Simulation summary

Li<sub>8</sub>TiO<sub>6</sub> in P6<sub>3</sub>cm, No. 185 by PET-MAD-S 1.6 (machine-learned potential) => volume 9 Å^3/atom
Ba<sub>3</sub>Mn<sub>2</sub>S<sub>8</sub> in R-3m, No. 166 by PBEsol (remark: not the ground state) => crystal density 4.128 g/cm3, average nearest-neighbor distance 2.316 Å, lattice parameter a 6.456 Å, cell parameter along the c axis 26.02 Å, S-site bond distance averaged over the first neighbor shell 2.079 Å